Calculated properties

Compound & Symmetry & Theory & Remark & ΔH$_{f}$ [eV per atom] \\
\hline
ZrNbN$_{2}$ & P4/mmm & DFT (PBE) & doubtful: it includes the strain energy of another functional's geometry & -1.4 \\